formula; symmetry; method; computed band gap [eV]
Sr₂BeO₃; No. 64; HSE06 hybrid DFT; 5.50
Ag₃PSe₄; No. 31; DD-RSH-CAM with spin-orbit coupling; 1.66